Formula	Space group	System	Theory	Remark	Result
intermetallic Ni2Cu3Co3	P-6m2, #187	-	EAM (force field)	-	second-order elastic constant C11 148.2 GPa; second-order elastic constant C12 148.6 GPa; second-order elastic constant C13 65.71 GPa; second-order elastic constant C33 278.1 GPa; second-order elastic constant C44 18.37 GPa
copper	I4/mmm, #139	-	PBEsol	doubtful: the cell is unstable against strain in DFT	second-order elastic constant C11 164.4 GPa; second-order elastic constant C12 179.4 GPa; second-order elastic constant C13 165.7 GPa; second-order elastic constant C33 190.4 GPa; second-order elastic constant C44 114.5 GPa
Ta	Fm-3m	-	EAM (force field)	doubtful: the cell is unstable against strain in DFT	second-order elastic constant C11 71.28 GPa; second-order elastic constant C12 148.3 GPa; second-order elastic constant C44 69.46 GPa
cuprite-type silver oxide	-	-	PET-MAD-S 1.6 (machine-learned potential)	-	second-order elastic constant C11 82.40 GPa; second-order elastic constant C12 79.68 GPa; second-order elastic constant C44 -1.88 GPa
BaZnBiF	P4/nmm	-	PBE	doubtful: the cell is unstable against strain in DFT	second-order elastic constant C11 68.16 GPa; second-order elastic constant C12 29.33 GPa; second-order elastic constant C13 26.88 GPa; second-order elastic constant C33 41.36 GPa; second-order elastic constant C44 -18.34 GPa
SnZnS2	P4mm	-	rev-vdW-DF2	doubtful: the cell is unstable against strain in DFT	second-order elastic constant C11 55.19 GPa; second-order elastic constant C12 121.9 GPa; second-order elastic constant C13 10.83 GPa; second-order elastic constant C33 26.58 GPa; second-order elastic constant C44 2.66 GPa
Sc2GaN3 (scandium gallium nitride)	P-3m1, #164	constrained to the Sc2InN3 lattice	PBE	-	second-order elastic constant C11 283.3 GPa; second-order elastic constant C12 79.21 GPa; second-order elastic constant C13 27.74 GPa; second-order elastic constant C33 320.7 GPa; second-order elastic constant C44 36.96 GPa
intermetallic Ag2AuSn	P3m1, #156	-	PET-OMat-S (machine-learned potential)	-	second-order elastic constant C11 78.49 GPa; second-order elastic constant C12 77.06 GPa; second-order elastic constant C13 61.80 GPa; second-order elastic constant C33 128.4 GPa; second-order elastic constant C44 7.40 GPa
NaAuCl2 (sodium gold chloride)	P3m1, #156	-	MACE-MPA-0 (machine-learned potential)	-	second-order elastic constant C11 -1.97 GPa; second-order elastic constant C12 79.15 GPa; second-order elastic constant C13 17.27 GPa; second-order elastic constant C33 28.24 GPa; second-order elastic constant C44 -1.39 GPa
BaCd2Sb2 (barium cadmium antimonide)	P-3m1, #164	constrained to the BaCd2As2 lattice	PET-OMAD-S (machine-learned potential)	-	second-order elastic constant C11 113.1 GPa; second-order elastic constant C12 71.18 GPa; second-order elastic constant C13 70.18 GPa; second-order elastic constant C33 87.95 GPa; second-order elastic constant C44 -3.53 GPa
Hf2As2S	P-3m1, #164	-	PET-OMAD-S+D3(BJ) (machine-learned potential)	doubtful: it relaxed to a cell whose proportions differ from the given one's by over 8%	second-order elastic constant C11 153.7 GPa; second-order elastic constant C12 24.77 GPa; second-order elastic constant C13 9.46 GPa; second-order elastic constant C33 77.52 GPa; second-order elastic constant C44 -39.91 GPa
Mg2In3As3 (magnesium indium arsenide)	P4mm, #99	-	PET-OMat-S (machine-learned potential)	doubtful: it relaxed to a cell whose proportions differ from the given one's by over 8%	second-order elastic constant C11 58.06 GPa; second-order elastic constant C12 64.13 GPa; second-order elastic constant C13 40.61 GPa; second-order elastic constant C33 62.26 GPa; second-order elastic constant C44 6.19 GPa
ScGa3C3 (scandium gallium carbide)	P-6m2, #187	-	PET-OMat-S (machine-learned potential)	-	second-order elastic constant C11 232.4 GPa; second-order elastic constant C12 102.9 GPa; second-order elastic constant C13 38.11 GPa; second-order elastic constant C33 171.9 GPa; second-order elastic constant C44 -1.18 GPa
β-RuNb	-	-	PBE	doubtful: the cell is unstable against strain in DFT	second-order elastic constant C11 135.7 GPa; second-order elastic constant C12 286.7 GPa; second-order elastic constant C44 69.15 GPa
Na2NiO6 (sodium nickel oxide)	R-3, #148	-	PET-OMat-S (machine-learned potential)	doubtful: it relaxed to a cell whose proportions differ from the given one's by over 8%	second-order elastic constant C11 -9.15 GPa; second-order elastic constant C12 72.07 GPa; second-order elastic constant C13 32.35 GPa; second-order elastic constant C33 58.34 GPa; second-order elastic constant C44 -22.70 GPa
LiBiO2 (lithium bismuth oxide)	P4mm, #99	-	r2SCAN+D4	doubtful: the cell is unstable against strain in DFT	second-order elastic constant C11 119.1 GPa; second-order elastic constant C12 122.5 GPa; second-order elastic constant C13 15.79 GPa; second-order elastic constant C33 39.22 GPa; second-order elastic constant C44 9.50 GPa